[optB86b-vdW] 5-layer stack of WS2 in AbA CaC BcB AbA BaB stacking, stacking listed bottom to top, anions in uppercase (remark: not checked against measurements): average electrostatic potential at the atoms of layer 2 relative to those of layer 1 (layers numbered from the bottom) = 64.4 mV, average electrostatic potential at the atoms of layer 3 relative to those of layer 2 (layers numbered from the bottom) = 57.8 mV, average electrostatic potential at the atoms of layer 4 relative to those of layer 3 (layers numbered from the bottom) = 57.0 mV, average electrostatic potential at the atoms of layer 5 relative to those of layer 4 (layers numbered from the bottom) = -7.4 mV
[optB86b-vdW] AbA/CaC/AcA/CbC/BcB-stacked 5-layer MoS₂, stacking listed bottom to top, anions in uppercase (remark: not checked against measurements): average electrostatic potential at the atoms of layer 2 relative to those of layer 1 (layers numbered from the bottom) = 65.0 mV, average electrostatic potential at the atoms of layer 3 relative to those of layer 2 (layers numbered from the bottom) = 0.1 mV, average electrostatic potential at the atoms of layer 4 relative to those of layer 3 (layers numbered from the bottom) = -57.9 mV, average electrostatic potential at the atoms of layer 5 relative to those of layer 4 (layers numbered from the bottom) = -9.1 mV
[HSE06 on r²SCAN+rVV10 geometries] 4-layer stack of BN in Ab Bc Ca Ac stacking, stacking listed bottom to top, anions in uppercase (remark: not checked against measurements): average electrostatic potential at the atoms of layer 2 relative to those of layer 1 (layers numbered from the bottom) = 134.0 mV, average electrostatic potential at the atoms of layer 3 relative to those of layer 2 (layers numbered from the bottom) = 115.9 mV, average electrostatic potential at the atoms of layer 4 relative to those of layer 3 (layers numbered from the bottom) = -19.8 mV
[rev-vdW-DF2 with spin-orbit coupling] a 5-layer stack of WSe2 in AbA BcB CaC AcA BaB stacking, sites lettered from the bottom, anions in capitals (remark: not checked against measurements): average electrostatic potential at the atoms of layer 2 relative to those of layer 1 (layers numbered from the bottom) = -42.3 mV, average electrostatic potential at the atoms of layer 3 relative to those of layer 2 (layers numbered from the bottom) = -52.2 mV, average electrostatic potential at the atoms of layer 4 relative to those of layer 3 (layers numbered from the bottom) = -0.1 mV, average electrostatic potential at the atoms of layer 5 relative to those of layer 4 (layers numbered from the bottom) = 41.6 mV
[LDA] a 4-layer stack of MoSe2 in AbA CaC AcA CbC stacking, sites lettered from the bottom, anions in capitals (remark: not checked against measurements): average electrostatic potential at the atoms of layer 2 relative to those of layer 1 (layers numbered from the bottom) = 78.8 mV, average electrostatic potential at the atoms of layer 3 relative to those of layer 2 (layers numbered from the bottom) = 0.0 mV, average electrostatic potential at the atoms of layer 4 relative to those of layer 3 (layers numbered from the bottom) = -78.8 mV
[rev-vdW-DF2 with spin-orbit coupling] 4-layer stack of GaS in AbbA BccB AbbA BccB stacking, stacking listed bottom to top, anions in uppercase (remark: not checked against measurements): average electrostatic potential at the atoms of layer 2 relative to those of layer 1 (layers numbered from the bottom) = -9.1 mV, average electrostatic potential at the atoms of layer 3 relative to those of layer 2 (layers numbered from the bottom) = 16.3 mV, average electrostatic potential at the atoms of layer 4 relative to those of layer 3 (layers numbered from the bottom) = -22.8 mV
[LDA] 4-layer stack of InSe in AbbA CaaC BccB CbbC stacking, stacking listed bottom to top, anions in uppercase (remark: not checked against measurements): average electrostatic potential at the atoms of layer 2 relative to those of layer 1 (layers numbered from the bottom) = 33.0 mV, average electrostatic potential at the atoms of layer 3 relative to those of layer 2 (layers numbered from the bottom) = 10.9 mV, average electrostatic potential at the atoms of layer 4 relative to those of layer 3 (layers numbered from the bottom) = -23.5 mV
[LDA] 6-layer stack of H-MoTe2 in AbA BcB CaC AbA BcB CaC stacking, stacking listed bottom to top, anions in uppercase (remark: not checked against measurements): average electrostatic potential at the atoms of layer 2 relative to those of layer 1 (layers numbered from the bottom) = -54.8 mV, average electrostatic potential at the atoms of layer 3 relative to those of layer 2 (layers numbered from the bottom) = -69.3 mV, average electrostatic potential at the atoms of layer 4 relative to those of layer 3 (layers numbered from the bottom) = -68.8 mV, average electrostatic potential at the atoms of layer 5 relative to those of layer 4 (layers numbered from the bottom) = -68.8 mV, average electrostatic potential at the atoms of layer 6 relative to those of layer 5 (layers numbered from the bottom) = -79.8 mV